Calculations on orthorhombic SnPdZr (010) (Pnma) (film 9.0 angstroms in thickness) with HSE06 yield a calculated band-gap energy of 0.00 eV. Calculations on a Se-for-As substitution (Se_As) in orthorhombic MgSiPAs (I2₁2₁2₁) (site fraction 1/10) with TM yield a calculated largest energy gap near the Fermi level of 1.314 eV and a calculated gap between the highest occupied and lowest unoccupied levels of 0.000 eV. With r2SCAN, we obtain for a neutral As antisite on the Al site (As_Al) (site 1 of 3) in orthorhombic Al₃Ga₂As₄Sb (Imm2) (30-atom host supercell) an average outward movement of the atoms coordinating the defect site of 0.145 Å and a maximum change in position of a host atom of 0.151 Å. With AM05, we obtain for Ti substituting for V in VW (Pm-3m) (1 in 16) a density of states N(E) averaged over approximately E_F ± 0.4 eV of 0.957 states/eV per atom. Calculations on a neutral vacancy on the Mo sublattice (V_Mo) in tetragonal Pt₇Mo (I4/mmm) (40-atom cell, Pt-rich growth conditions) with PBEsol yield a defect formation energy of 0.00 eV. Calculations on orthorhombic PtIr₅ (010) (Cmmm) (film 17.3 angstroms in thickness) with r2SCAN yield a density of states N(E) averaged over approximately E_F ± 0.2 eV of 1.105 states/eV per atom. Calculations on tetragonal AuPd₁₄Sc (P4/mmm) with r2SCAN yield a cell length a of 5.552 Å and a lattice parameter c of 7.918 Å. With MACE-MPA-0 (machine-learned potential), we obtain for In substituting for Hf in BaPbHf2O6 (Amm2) (1 in 6) a ΔE_sub of 7.02 eV. Calculations on trigonal BiIn₂NiPd (P3m1) with SCAN+rVV10 yield a density of states N(E) averaged over approximately E_F ± 0.4 eV of 0.478 states/eV per atom. With PBEsol+DMFT, we obtain for trigonal SnV₃Se₈ (P-3m1) a highest long-lived on-site d-electron moment in the paramagnetic (PM) phase of 0.902 Bohr magnetons, a maximum short-time (τ = 0) d-shell moment of 2.003 Bohr magnetons and a m*/m_band of 1.760. With r²SCAN+D3(BJ), we obtain for tetragonal Ga₅As₄Sb (100) (I-4m2) (film 6.1 angstroms in thickness) (remark: doubtful: it includes the strain energy of another functional's geometry) a specific surface energy of 0.84 J/m2. Calculations on a neutral Ti-on-In antisite (site 1 of 2) in CaIn2TiO6 (R3) (40-atom cell, from the pure elements) with HSE06 (remark: doubtful: it includes the strain energy of another functional's geometry) yield a defect formation energy of -3.29 eV. Calculations on tetragonal PtRhRu₂ (P4mm) with PBEsol (remark: without LO-TO splitting) yield a highest Γ-point phonon frequency of 227 cm-1. With PBEsol+DMFT, we obtain for Au substituting for Mn in hexagonal MnCoGe (P63/mmc) (1 in 12) a highest long-lived on-site d-electron moment in the paramagnetic (PM) phase of 3.281 Bohr magnetons and a maximum short-time (τ = 0) d-shell moment of 3.483 Bohr magnetons. With TPSS, we obtain for a Cd-for-Ga substitution (Cd_Ga) (site 1 of 3) in orthorhombic Ga₃In₃As₂Sb₄ (Pmm2) (site fraction 1/6) (remark: doubtful: it includes the strain energy of another functional's geometry) a ΔE_sub of 0.65 eV. With PBEsol, we obtain for a neutral vacancy on the Cu sublattice (V_Cu) in hexagonal AlCu₂Hf (P6₃/mmc) (32-atom host supercell) a density of states N(E) averaged over approximately E_F ± 0.4 eV of 0.407 states/eV per atom. Calculations on a neutral Pd-on-Al antisite in NbPd5Al (P4/mmm) (28-atom cell) with r2SCAN yield a density of states N(E) averaged over approximately E_F ± 0.4 eV of 0.261 states/eV per atom. With r²SCAN+rVV10, we obtain for a neutral Si antisite on the Ti site (Si_Ti) in orthorhombic TiSi₄C₅ (Imm2) (supercell size: 50 atoms, reference: pure elements) (remark: doubtful: it includes the strain energy of another functional's geometry) a defect formation energy of -0.60 eV. Calculations on hexagonal Rh₅W (P-62m) with PBEsol yield a density of states N(E) averaged over approximately E_F ± 0.2 eV of 1.043 states/eV per atom, a G_VRH of 141.3 GPa, a Young's modulus (Voigt–Reuss–Hill average) of 368.1 GPa, a c11 of 515.2 GPa, a c12 of 211.4 GPa and a c13 of 193.6 GPa. With HSE06, we obtain for a (010) film of CaMg5Sn6 (about 14 Å thick ({110} on the underlying tetragonal axes), with Ag for the outermost Mg) (remark: doubtful) a vacuum work function of 4.27 eV. With HSE12s, we obtain for tetragonal AgPd₂Hf (110) (P4/mmm) (film 12.0 angstroms in thickness) (remark: doubtful: it includes the strain energy of another functional's geometry) a specific surface energy of 1.44 J/m2. With HSE06, we obtain for monoclinic TlSrO₂Br (010) (P2₁/m) (film 4.4 angstroms in thickness) an ionisation energy of 6.72 eV. Calculations on monoclinic MoTaS₃Te (P2/m) with rVV10 yield a density of states N(E) averaged over approximately E_F ± 0.4 eV of 0.511 states/eV per atom, a G_VRH of 24.76 GPa, a Young's modulus (Voigt–Reuss–Hill average) of 63.34 GPa and a Poisson's ratio ν_H in the Hill approximation of 0.279. Calculations on monoclinic AuRbSeS₂ (010) (C2/c) (film 12.4 angstroms in thickness) with HSE06 yield a specific surface energy of 0.05 J/m2. Calculations on a neutral vacancy on the Pt sublattice (V_Pt) (site 3 of 4) in tetragonal Pt₉TiSc₂ (P4/mmm) (24-atom host supercell) with HISS yield a density of states N(E) averaged over approximately E_F ± 0.4 eV of 0.412 states/eV per atom. Calculations on a neutral Se vacancy (site 1 of 5) in NbW3Se5Te3 (P3m1) (36-atom cell, from the pure elements) with vdW-DF (remark: doubtful: it includes the strain energy of another functional's geometry) yield a defect formation energy of 2.79 eV. With r2SCAN, we obtain for the (100) surface of Ni7Zn3 (C2/m) (12.4 Å film) a density of states N(E) averaged over approximately E_F ± 0.2 eV of 0.763 states/eV per atom, a spin polarization ratio near the Fermi energy of -51.34 % and a largest local magnetic moment (spin contribution) of 0.703 Bohr magnetons. Calculations on orthorhombic Ca₃BaGe₂ (110) (Pmc2₁) (film 8.6 angstroms in thickness) with HSE06 yield a mean distance to the closest neighbouring atom of 3.053 Å, a film thickness (nucleus to nucleus) of 7.909 Å and a minimum nearest-neighbour distance of 2.964 Å. With PBEsol, we obtain for V7Sn (I4/mmm) an average volume per atom of 13.9 A^3/atom. With MS0, we obtain for rhombohedral Au₄PdY (R3m) (remark: doubtful: it includes the strain energy of another functional's geometry) a formation energy from the elements of -0.62 eV atom⁻¹. Calculations on a Re-for-W substitution (Re_W) in tetragonal Al₅WNbTi (P4/mmm) (site fraction 1/4) with WC yield a density of states N(E) averaged over approximately E_F ± 0.4 eV of 0.611 states/eV per atom. With LDA, we obtain for P substituting for S (2-fold site) in PdGeS2Se (C2/m) (1 in 12) a total spin magnetic moment of the cell of 0.999 Bohr magnetons and a largest local magnetic moment (spin contribution) of 0.284 Bohr magnetons.